At the scalar-relativistic PBE0 level, a two-atom system of uncharged Na and Ni in free space (lowest electronic state found, classical scattering by the repulsive part of the potential, by centre-of-mass energy) (remark: not checked against measurements) shows a cross section for momentum transfer at an energy of 100 eV of 2.67 Å², a cross section for momentum transfer at an energy of 300 eV of 1.54 Å², a cross section for momentum transfer at an energy of 1000 eV of 0.728 Å² and a cross section for momentum transfer at an energy of 3000 eV of 0.337 Å².

According to a collision-limit estimate on r2SCAN-D4//PBE0-D3(BJ), the gas-phase reaction GeH2I2 → GeH2I + I (remark: not checked against measurements) has an upper limit of log10 k∞ (k∞ in s⁻¹) at 200 °C of -11.0, an upper limit of log10 k∞ (k∞ in s⁻¹) at 300 °C of -6.2 and an upper limit of log10 k∞ (k∞ in s⁻¹) at 400 °C of -2.7.

At the optB88-vdW//rev-vdW-DF2 level, Ti(N(CH3)2)Cl adsorbed on Al-terminated γ-TiAl(110) (remark: the same calculation in rev-vdW-DF2 missed its lab check) shows a formation energy w.r.t. Ti(s) + CH4(g) + NH3(g) + HCl(g) + H2(g) of -1.58 eV.

According to HSE06 on r2SCAN geometries, a Ga atom (neighbours O at 1.80, 1.84 and 1.87 Å; nearest metal Ga at 2.94 Å; 1.86 Å from the defect) with the most spin in its sphere at an O vacancy (charge +1; the missing O was bonded to 1 In and 2 Ga; nearest metals Ga at 1.8 Å, Ga at 1.9 Å, In at 2.2 Å, Ga at 3.0 Å and Ga at 3.2 Å) in amorphous In-Ga-Zn oxide (In:Ga:Zn = 1:4:1) (remark: not checked against measurements; a learned potential made the glass; this method's Ga and In couplings were 30 to 70% too small in two measured radicals; the isotropic part lacks core polarization; this form is never the stable one in HSE06) has an isotropic component of the ⁶⁹Ga hyperfine coupling tensor of 1139 MHz, a principal hyperfine parameter Aii(⁶⁹Ga), smallest by absolute value of 1075 MHz, a ⁶⁹Ga HFC tensor principal value of intermediate magnitude of 1077 MHz and a largest-magnitude principal value of the ⁶⁹Ga hyperfine tensor of 1263 MHz.

According to r2SCAN, an In atom (bonded to 5 O and 1 H; to 5 O without the defect; 1.85 Å from the defect) at an O vacancy holding two H (charge 0; as two H on metals; the missing O was bonded to 2 In and 2 Zn; nearest metals Zn at 2.1 Å, Zn at 2.2 Å, In at 2.2 Å, In at 2.5 Å and Zn at 3.5 Å) in amorphous phase of In-Ga-Zn-O with 1:1:2 cation stoichiometry (remark: not checked against measurements; a learned potential made the glass; with the core hole its sign may differ) has an In 1s binding energy shift without final-state effects, relative to the In average in the defect-free film of 0.09 eV and an initial-state ΔBE(In 1s) vs. the same atom without the defect of -0.05 eV.

At the r2SCAN level, a molecule of O2 occupying an interstice of a low-density amorphous InGaZnO4 network (mass density 5.53 g/cm³) (at a site beside a void where it rests at charge 0 as a triplet O2 molecule, with O bonded to no metal, and O bonded to no metal, Fermi level at the conduction band minimum, against O2 gas) (remark: a learned potential made the glass; not checked against measurements, and a related check on crystals missed; without dispersion; one site in one model) shows a formation energy in charge state -1 of -0.78 eV.

At the r2SCAN+rVV10 level, W impurity replacing Zr at the 180° DW on (010) in the polar o-phase (Pca2_1) of ZrO2 (with the tetragonal pattern reversed and the polar layers in register, which is locally Pbca, charge +2, defect at (0, 0, 0) of the non-polar parent's cell, one defect per 54 Å² of wall, wall moving with oxygen crossing the cation plane) (remark: not checked against measurements) shows a clean-wall barrier for an equal wall area of 0.656 eV.

At the rev-vdW-DF2 level, the step from cyclo[C(C(CH)(CH2))CH(O)CHC(C)CHCH]* and O* (initial state) to cyclo[C(C(C)(CH2))CH(O)CHC(C)CHCH]* and OH* (final state) on the Ru(0001) facet (remark: this method missed its lab check) shows an activation energy relative to the separately adsorbed reactants of 1.54 eV.

According to PBEsol ΔSCF on r2SCAN+rVV10 geometries, a surface O atom (bonded to H and Si, and to Hf of the adsorbate; donating an H bond to Cl; level with the adsorbate-free surface's top heavy atom; one of 2 alike) beside the adsorbed product of the step O-H* + HfCl4 → O-HfCl3* + HCl on α-quartz SiO2(10-10) with 7.6 vicinal silanols per nm² (coverage 0.76 per nm²) (remark: its lab check passed, but had no case like this; the product may have lower forms) has an O 1s binding energy (referenced to the vacuum level of the adsorbate-free surface, calibrated to one measured line) of 538.84 eV and an O 1s binding energy shift relative to the substrate peak of 0.76 eV.

According to PBEsol (partly with r2SCAN force constants) + T-matrix and Boltzmann transport, a Ge_In center in indium monoarsenide (charge +1, no free-carrier scattering, 1e20 defects/cm³) (remark: the same calculation in r2SCAN missed its lab check on dopants that give free carriers; the host's gap nearly or wholly closes in this functional) has an average phonon-defect relaxation rate 1/τ at 0.5 THz, mass mismatch only of 0.010 ns⁻¹, an average phonon-defect relaxation rate 1/τ at 1 THz, mass mismatch only of 0.30 ns⁻¹, an average phonon-defect relaxation rate 1/τ at 1.5 THz, mass mismatch only of 6.3 ns⁻¹ and an average phonon-defect relaxation rate 1/τ at 2 THz, mass mismatch only of 11 ns⁻¹.

According to r2SCAN+rVV10, rutile TiO2 with 1 Zr for Ti in 8 formula units ((001) film at -2% biaxial strain, space group C2/m, the ideal rutile cell's axes a ≤ b) (remark: not checked against measurements) has an a-axis lattice constant of 4.533 Å, a lattice parameter b of 4.533 Å, a lattice constant c of 3.032 Å, a volume per formula unit of 31.15 Å3 and a largest cell-angle deviation Δθ_max from 90° of 0.7 deg.

At the CCSD(T)//ωB97X-D3(BJ) level, the gas-phase dissociative ionization e⁻ + AlH(OMe)2 → AlH(OMe)⁺ + OCH3 + 2 e⁻ (remark: not checked against measurements) shows an Eth (thermochemical, 0 K) of 11.80 eV.

According to LAK on r2SCAN geometries, a Ga atom (neighbours O at 1.86, 1.88, 1.89, 2.02 and 2.08 Å; nearest metal Ga at 3.03 Å; 2.83 Å from the defect) at interstitial H (charge +1; as a hydroxyl; nearest metals Ga at 2.5 Å, In at 2.7 Å, Ga at 2.8 Å, Zn at 2.8 Å and In at 2.9 Å) in amorphous In-Ga-Zn oxide (In:Ga:Zn = 2:2:1) (remark: such values missed their lab check; a learned potential made the glass) has a C_Q (e²qQ/h) of ⁷¹Ga of -19.8 MHz and an asymmetry parameter η of the electric field gradient tensor of 0.88.

According to harmonic transition-state theory on r2SCAN+rVV10//rev-vdW-DF2, the reaction MoCp(CO)2(NO)* → MoCp(CO)(NO)* + CO* on Mo(321) precovered with 1.8 (Cp) per nm² (1.67 nm² cell) (remark: the same calculation in rev-vdW-DF2 missed its lab check on clean surfaces' barriers; an adsorbed state may be short-lived; may be too fast, as any rise to the separated fragments isn't counted) has a log₁₀ of the forward rate constant kf (s⁻¹) at 200 °C of 8.0, a log₁₀ of the forward rate constant kf (s⁻¹) at 300 °C of 8.9 and a log₁₀ of the forward rate constant kf (s⁻¹) at 400 °C of 9.5.

According to r2SCAN, a Pt_i center in α-aluminum(III) oxide (charge 0) has a net Bader charge of one oxygen atom located 1.9 Å from the centre of the defect of -1.39 e, a net Bader charge of one oxygen atom located 2.0 Å from the centre of the defect of -1.43 e, a net Bader charge of one aluminum atom located 2.2 Å from the centre of the defect of 2.42 e, a net Bader charge of one oxygen atom located 2.4 Å from the centre of the defect of -1.63 e, a mean Bader charge per atom for 3 Al atoms lying 2.4 Å from the defect center of 2.49 e and a net Bader charge of one oxygen atom located 2.5 Å from the centre of the defect of -1.65 e.

At the rev-vdW-DF2//r2SCAN+rVV10 level, the reaction MoOCl4 → MoOCl3* + Cl* at a full inhibitor layer of pyridine (bound by pyridine → C5H4N* + ½ H2; 4.7 per nm²) on clean (110) surface of tungsten (1.48 nm² cell) (remark: not checked against measurements; the inhibitors move aside, over an unknown barrier) shows an energy change of reaction from isolated reactants to adsorbed products of -1.05 eV.